DFT results

formula  space group  case  theory  remark  result
gaseous LaF3⁻  -  doublet, anion of: lanthanum trifluoride  ωB97X-D3(BJ)  -  zero-point energy 0.106 eV
the reaction H2O* + Br* → HBr* + OH* on Mo(110) precovered with 6.2 Br per nm²  -  1.12 nm² cell  harmonic transition-state theory on r2SCAN+rVV10//rev-vdW-DF2  the same calculation in rev-vdW-DF2 missed its lab check on clean surfaces' barriers; the barrier may be too high, as the path starts above the reactants' lowest state; the saddle is mainly another motion than the bond's breaking  log10 of the forward rate constant in s⁻¹ (200 °C, per site at unit coverages) -5.8; log10 of the forward rate constant in s⁻¹ (300 °C, per site at unit coverages) -2.8; log10 of the forward rate constant in s⁻¹ (400 °C, per site at unit coverages) -0.7; log10 of the backward rate constant in s⁻¹ (300 °C, per site at unit coverages) 6.4
gas-phase dissociation Zr(OEt)4 → Zr(OEt)3 + OEt  -  -  B2GP-PLYP-D3(BJ)//ωB97X-D3(BJ)  not checked against measurements; a structure keeps a stray imaginary mode  bond dissociation energy at 0 K 4.92 eV
hydroxylated wurtzite ZnO(0001) surface with 5.6 OH per nm² in bridge sites  -  surface Zn atom (bonded to 4 O; 1.2 Å below the adsorbate-free surface's top heavy atom; one of 3 alike) beside reacted AlMe2Cl (split into C2H6Al (on O) and Cl (on Zn)), at a coverage of 0.92/nm²  r2SCAN ΔSCF on r2SCAN+rVV10 geometries  its lab check passed, but had no case like this; the slab has an unscreened polarization field; the slab's own field lowers the top's lines by roughly 0.2 eV against the substrate's; its calibration, in a metal, may not carry over; other products may be lower  core-level Zn 2p3/2 binding energy (from the vacuum level of the adsorbate-free surface, calibrated to one measured line) 1024.57 eV
C on S's site beside a vacancy of S across the layer in free-standing monolayer 2H-WS2  -  -  dielectric-dependent range-separated hybrid r2SCAN  -  most stable charge with Fermi level in mid gap 0.00 e; highest stable charge 1 e; lowest stable charge -1 e
amorphous ternary oxide containing indium and zinc in a mole ratio of 1 to 5  -  O atom (bonded to 4 Zn; 3.05 Å from the defect) at interstitial H (charge -1; as H on metal; nearest metals Zn at 1.6 Å, Zn at 1.7 Å, Zn at 2.4 Å, Zn at 2.6 Å and Zn at 3.1 Å)  LAK on r2SCAN geometries  such values missed their lab check; a learned potential made the glass; usually not the lowest form at this charge; the sign means little, as η is near 1  quadrupole coupling C_Q of ¹⁷O 2.05 MHz
amorphous In-Zn oxide (In:Zn = 1:1)  -  Zn atom (bonded to 4 O; 3.87 Å from the defect) at an O vacancy holding one H (charge -1; as H on metal; the missing O was bonded to 4 In; nearest metals In at 1.9 Å, In at 2.1 Å, In at 2.3 Å, In at 2.6 Å and Zn at 3.1 Å)  r2SCAN  such values missed their lab check; a learned potential made the glass; it may ionize in a larger cell; metals trap two of the electrons, and in HSE06 such forms are almost never as stable as charge +1  quadrupole coupling C_Q of ⁶⁷Zn 26.3 MHz; field-gradient asymmetry η 0.70
gaseous S(O)H  -  name: hydridooxosulfur  CCSD(T)//ωB97X-D3(BJ)  -  adiabatic electron affinity 1.26 eV
diamond cubic Si  #227  boron–gallium complex (B$_{Si}$–Ga$_{Si}$), lowest-energy structure taken separately for each charge  r2SCAN  the pair may not be bound  lowest principal value of the elastic dipole (positive if it expands the crystal) (charge -2, Fermi level at the valence band top) -9.1 eV; middle principal value of the elastic dipole (positive if it expands the crystal) (charge -2, Fermi level at the valence band top) -9.1 eV; highest principal value of the elastic dipole (positive if it expands the crystal) (charge -2, Fermi level at the valence band top) -8.5 eV
amorphous Ga-Zn oxide (Ga:Zn = 1:2)  -  Ga atom (bonded to 4 O; 3.65 Å from the defect) at an O vacancy holding one H (charge -1; as H on metal; the missing O was bonded to 2 Ga and 2 Zn; nearest metals Ga at 1.8 Å, Zn at 2.6 Å, Zn at 2.8 Å, Zn at 3.3 Å and Zn at 3.4 Å)  r2SCAN  not checked against measurements; a learned potential made the glass; metals trap two of the electrons, and in HSE06 such forms are almost never as stable as charge +1; includes a lasting rearrangement of the glass; without the cell's charged background, about 0.2 eV higher per unit of positive charge; with the core hole its sign may differ  initial-state Ga 1s binding-energy shift (relative to its element's mean in the defect-free film) -0.11 eV; initial-state Ga 1s binding-energy shift (relative to the same atom without the defect) -0.04 eV
monoclinic HfO$_2$  -  phosphorus-on-hafnium substitution (P$_{Hf}$), charge -1, atom: O with 3 Hf at 2.06 to 2.11 Å, 2.8 Å from the defect  PBEsol ΔSCF on r2SCAN geometries  such values missed their lab check  core-level O 1s binding-energy shift (relative to the same site in the perfect crystal) -0.93 eV; core-level O 1s binding-energy shift (relative to the mean over O's sites in the perfect crystal) -0.69 eV
unsupported 5-cation-layer (111) slab cleaved from ferroelectric o-Hf$_{0.5}$Zr$_{0.5}$O$_2$ (Pca21)  -  polar axis c, Hf and Zr in alternate planes, with 1 × (O²⁻ added on the positive face and O²⁻ taken off on the negative face) per 45 Å² cell  r2SCAN+rVV10  not checked against measurements; it may have no barrier to the lower form; only metastable  polar displacement in the film's middle as a share of the bulk's (along the bulk's direction) 127 %; polar displacement of the cations relative to the anions in the film's middle (in-plane magnitude) 0.251 Å; polar displacement of the cations relative to the anions in the film's middle (toward the positive face) 0.285 Å
a Si vacancy near the interface of SiO2 on Si(001) under 1.5% biaxial compression  -  7.7 Å into the Si from interface 1, at a site bonded to 4 Si  HSE06  one site in one model  net spin moment (charge state +2) 0.00 μB; shortest distance across the vacancy, Si-Si (charge state +2) 3.05 Å
AlMe2Cl adsorbed on dried amorphous SiO2, with strained, exposed Si and 1.4 free OH per nm²  -  molecular adsorption, coverage 0.69 nm⁻²  RPBE-D3//r2SCAN+rVV10  the same calculation in r2SCAN+rVV10 missed its lab check; one small patch, and a learned potential made the glass; the surface is metastable, as it has a lower form; at best metastable, as a reacted form is lower in r2SCAN+rVV10  adsorption energy (against half a free [AlMe2Cl]2 molecule) -0.91 eV
amorphous InGaZnO_x (In/Ga/Zn molar ratio 1/4/1)  -  O atom (bonded to 1 In and 2 Ga; 3.27 Å from the defect) at an O vacancy holding two H (charge +2; as one H on metal and a hydroxyl; the missing O was bonded to 1 In and 2 Ga; nearest metals Ga at 1.6 Å, Ga at 2.0 Å, In at 2.6 Å, Ga at 3.2 Å and Ga at 3.3 Å)  r2SCAN  not checked against measurements; a learned potential made the glass; without the cell's charged background, about 0.2 eV higher per unit of positive charge; with the core hole its sign may differ  initial-state O 1s binding-energy shift (relative to its element's mean in the defect-free film) 0.03 eV; initial-state O 1s binding-energy shift (relative to the same atom without the defect) 0.04 eV
CaF2-type NiSi$_2$  -  sulfur-on-nickel substitution (S$_{Ni}$)  PBEsol  not checked against measurements  change in formation energy at a hydrostatic volume change of -1.5% 167 meV; change in formation energy at a hydrostatic volume change of +1.5% -168 meV; change in formation energy at +2% biaxial strain in the (001) plane -26 meV; change in formation energy at -1% strain under uniaxial stress along [100] 32 meV; change in formation energy at +1% strain under uniaxial stress along [100] -5 meV